Compound & Space group & Case & Method & Remark & Substitution energy [eV] \\
\hline
MnPdNiAu & I-4m2 & Li at the Ni position, 1-in-8 replacement & DFT-r2SCAN & doubtful & -1.2 \\
Ba2Ca2As2O & I4/mmm & Te at the As position, 1-in-10 replacement & DFT-r2SCAN & - & -0.2 \\